Calculated properties

crystal & symmetry & theory & result \\
\hline
MnGeSbO6 & Pmn21 & r²SCAN+U & atomic volume 10.7 A^3/atom \\
Mn4CrC3 & Cmcm & r²SCAN & K_0 169 GPa \\